First-principles data

Zn<sub>3</sub>CdS<sub>3</sub>Se [Cm] by PET-OMat-S (machine-learned potential) => atomic volume 22.5 Å3/atom
WSSe [P-3m1] by rev-vdW-DF2 => average electron effective mass 0.53 m₀
rock-salt SrO [Fm-3m], potassium incorporated on the strontium sublattice, 1 in 16 by GGA-PBEsol => lattice constant a 5.144 Å, average distance from the dopant site to its 6 nearest neighbors 2.692 Å, volumetric strain based on volume per atom 0.613 %
GeSi<sub>3</sub>(11-20) surface [P3m1], 5.8 Å film, hydrogen-capped by HSE => calculated E<sub>gap</sub> 2.90 eV